First-principles data

Hf2CN4 in #164 by DD-RSH-CAM -> calculated lowest direct bandgap 4.240 eV